Calculations on the (010) orthorhombic Ga1 In3 P3 Sb1 surface (space group Amm2) (20.9 Å thin film) with DFT (r2SCAN) yield an ionization energy of 4.70 eV.

With DFT-PBEsol, we obtain for a (010)-cut slab of Cd4 S5 Zn1 (thickness ≈ 10 Å, indexed as {110} in the underlying cubic cell, Te substituted for the outermost S) an ionization energy of 4.77 eV.